Simulation summary

## ZnGeN₂ (space group R3m), O at the N position (next to 3 Ge and 1 Zn), on 1 of 14 sublattice sites
SevenNet-0+D3(BJ) (machine-learned potential) results
substitutional energy: -1.35 eV

## TiO2 (space group P3221)
PBE results
density: 2.194 g/cc
average nearest-neighbor distance: 1.822 Å
lattice parameter a: 5.755 Å
c lattice constant: 6.322 Å
average distance from Ti to its 4 nearest neighbors: 1.822 Å
measured: TiO2 (rutile, P42/mnm): density = 4.23 g/cm³ (natural mineral)

## Sb₄Se₃Te₃ (space group Cm), two-dimensional (2D) nanosheet, number of layers: 2
LDA results
remark: doubtful
ionization potential (IP): 5.31 eV

## La₉Pd₄Pt₂ (space group P1)
PBE results
remark: doubtful: it includes the strain energy of another functional's geometry
ΔH_mix relative to La₃Pt₂ (R3̄) and La₃Pd₂ (R3̄): -1.701 meV atom⁻¹

## GaAl₂Sb₃ (space group P3m1), (112̄0) surface, film thickness 6.6 Å
PBE results
remark: doubtful: the gap is so narrow that the bands may be crossed or inverted
computed lowest direct bandgap: 0.387 eV

## W₂TiMoSe₈ (space group Pmm2)
PBE+D3(BJ) results
cell volume per atom: 20.0 Å3/atom

## GeSi3 (space group P2/m), (001) surface, 6.7 Å film, hydrogen-capped
r²SCAN results
EA: 3.49 eV

## Y₂ScAlO₆ (space group P6̄m2), (112̄0) surface, film thickness 3.5 Å
PBEsol results
average nearest-neighbor distance: 1.946 Å
film thickness (nucleus to nucleus): 2.284 Å
smallest interatomic separation: 1.777 Å

## Ga3Al5Sb8 (space group Cm)
PET-OMat-S+D3(BJ) (machine-learned potential) results
cell volume per atom: 29.0 Å3/atom

## wurtzite AlN (space group P63mc), (10-10) surface, 13.5 Å film
PBE results
EA: 2.89 eV
measured: AlN (P63mc): electron affinity = 1.9 eV

## Sn₂SSe₃ (space group P2₁/m)
PBE0@PBE results
computed VBM–CBM gap: 2.07 eV

## SiO₂ (space group Fddd), Sb at the Si position, on 1 of 12 sublattice sites
PBE results
total spin moment ms of the cell: 1 μB
highest spin moment of any atom: 0.351 μB

## Ti2SiGe3 (space group C2), (100) surface, 4.3 Å film
rev-vdW-DF2 results
computed VBM–CBM gap: 0.00 eV

## P (space group Cmce), S substituting for P, 1 in 24
PBE+D3(BJ) results
substitutional energy: 0.67 eV

## MoSTe (space group P3̄m1), two-dimensional (2D) nanosheet, number of layers: 4
vdW-DF-cx results
ionization potential (IP): 5.10 eV

## GaBP₂ (space group P3m1), neutral P on the Ga site, 36-atom simulation cell
HSE06@PBE results
remark: doubtful
computed largest eigenvalue gap in the neighborhood of the Fermi level: 0.540 eV